First-principles data

- amorphous In38Sn34W18Si10 oxide: r²SCAN+rVV10 (remark: a learned potential made the glass) electronic dielectric constant 3.98, static dielectric constant 14.0
- amorphous Si oxynitride with 14% N: r²SCAN+rVV10 (remark: a learned potential made the glass; the cells have voids) electronic dielectric constant 2.36, static dielectric constant 4.30
- amorphous Ta<sub>2</sub>O<sub>5</sub>–HfO<sub>2</sub>–TiO<sub>2</sub> (70.9 mol% Ta<sub>2</sub>O<sub>5</sub>, 18.8 mol% HfO<sub>2</sub>, 10.3 mol% TiO<sub>2</sub>): r²SCAN+rVV10 (remark: a learned potential made the glass) electronic dielectric constant 4.27, static dielectric constant 19.3
- amorphous Ge<sub>38</sub>As<sub>19</sub>Se<sub>43</sub> (at.%): r²SCAN+rVV10 (remark: a learned potential made the glass) electronic dielectric constant 11.1, static dielectric constant 16.9
- amorphous Hf<sub>0.72</sub>Si<sub>0.19</sub>Zr<sub>0.09</sub>O<sub>0.8</sub>N<sub>0.8</sub>: r²SCAN+rVV10 (remark: a learned potential made the glass) electronic dielectric constant 5.55, static dielectric constant 22.3
- amorphous Al84Nb16 oxide: r²SCAN+rVV10 (remark: a learned potential made the glass) electronic dielectric constant 3.29, static dielectric constant 11.6
- amorphous La<sub>2</sub>O<sub>3</sub>–SrO–ZrO<sub>2</sub>–TiO<sub>2</sub> (38.9 mol% La<sub>2</sub>O<sub>3</sub>, 26.4 mol% SrO, 23.6 mol% ZrO<sub>2</sub>, 11.1 mol% TiO<sub>2</sub>): r²SCAN+rVV10 (remark: a learned potential made the glass) electronic dielectric constant 4.18, static dielectric constant 24.8
- amorphous Hf70Al21Ti9 oxide: r²SCAN+rVV10 (remark: a learned potential made the glass) electronic dielectric constant 4.15, static dielectric constant 18.3
- amorphous ZrO<sub>2</sub>–Al<sub>2</sub>O<sub>3</sub>–HfO<sub>2</sub> (57.1 mol% ZrO<sub>2</sub>, 19 mol% Al<sub>2</sub>O<sub>3</sub>, 23.8 mol% HfO<sub>2</sub>): r²SCAN+rVV10 (remark: a learned potential made the glass) electronic dielectric constant 4.15, static dielectric constant 20.4
- amorphous ZrO<sub>2</sub>–Al<sub>2</sub>O<sub>3</sub> (69.3 mol% ZrO<sub>2</sub>, 30.7 mol% Al<sub>2</sub>O<sub>3</sub>): r²SCAN+rVV10 (remark: a learned potential made the glass) electronic dielectric constant 3.96, static dielectric constant 18.3
- amorphous H<sub>14</sub>N<sub>34</sub>Si<sub>52</sub> (density 2.393 g/cm³): r²SCAN+rVV10 (remark: a learned potential made the glass) electronic dielectric constant 7.04, static dielectric constant 10.1
- amorphous Hf47Zr40Ti13 oxide: r²SCAN+rVV10 (remark: a learned potential made the glass) electronic dielectric constant 4.86, static dielectric constant 25.8
- amorphous MgO–Al<sub>2</sub>O<sub>3</sub>–SiO<sub>2</sub> (47.3 mol% MgO, 21.2 mol% Al<sub>2</sub>O<sub>3</sub>, 31.5 mol% SiO<sub>2</sub>): r²SCAN+rVV10 (remark: a learned potential made the glass) electronic dielectric constant 2.66, static dielectric constant 7.65
- amorphous Zr63Si29Hf8 oxide: r²SCAN+rVV10 (remark: a learned potential made the glass) electronic dielectric constant 3.93, static dielectric constant 16.4
- amorphous Ti85Sc10Zr5 oxide: r²SCAN+rVV10 (remark: a learned potential made the glass) electronic dielectric constant 5.49, static dielectric constant 30.4
- amorphous Si70P16Ca14 oxide: r²SCAN+rVV10 (remark: a learned potential made the glass; the cells have voids) electronic dielectric constant 2.31, static dielectric constant 5.13
- amorphous Sb57Se43: r²SCAN+rVV10 (remark: a learned potential made the glass) electronic dielectric constant 17.3, static dielectric constant 39.8
- amorphous HfO<sub>2</sub>–Ta<sub>2</sub>O<sub>5</sub>–La<sub>2</sub>O<sub>3</sub> (57.1 mol% HfO<sub>2</sub>, 25 mol% Ta<sub>2</sub>O<sub>5</sub>, 17.9 mol% La<sub>2</sub>O<sub>3</sub>): r²SCAN+rVV10 (remark: a learned potential made the glass) electronic dielectric constant 4.35, static dielectric constant 22.1
- amorphous Si<sub>0.94</sub>La<sub>0.06</sub>O<sub>1.09</sub>N<sub>0.59</sub>: r²SCAN+rVV10 (remark: a learned potential made the glass) electronic dielectric constant 2.87, static dielectric constant 6.37
- amorphous SnO<sub>2</sub>-In<sub>2</sub>O<sub>3</sub>-Ga<sub>2</sub>O<sub>3</sub> (molar ratio 60.1:23.1:16.8): r²SCAN+rVV10 (remark: a learned potential made the glass) electronic dielectric constant 4.24, static dielectric constant 15.5
- amorphous SnO<sub>2</sub>-In<sub>2</sub>O<sub>3</sub> (molar ratio 71.8:28.2): r²SCAN+rVV10 (remark: a learned potential made the glass) electronic dielectric constant 4.37, static dielectric constant 15.2
- amorphous TiO<sub>2</sub>–Bi<sub>2</sub>O<sub>3</sub> (90.7 mol% TiO<sub>2</sub>, 9.3 mol% Bi<sub>2</sub>O<sub>3</sub>): r²SCAN+rVV10 (remark: a learned potential made the glass) electronic dielectric constant 5.74, static dielectric constant 35.7
- amorphous Si<sub>0.57</sub>B<sub>0.31</sub>Al<sub>0.12</sub>O<sub>0.6</sub>N<sub>0.79</sub>: r²SCAN+rVV10 (remark: a learned potential made the glass) electronic dielectric constant 3.15, static dielectric constant 6.28
- amorphous In<sub>2</sub>O<sub>3</sub>–SnO<sub>2</sub>–HfO<sub>2</sub> (61.3 mol% In<sub>2</sub>O<sub>3</sub>, 27.4 mol% SnO<sub>2</sub>, 11.3 mol% HfO<sub>2</sub>): r²SCAN+rVV10 (remark: a learned potential made the glass) electronic dielectric constant 4.39, static dielectric constant 16.8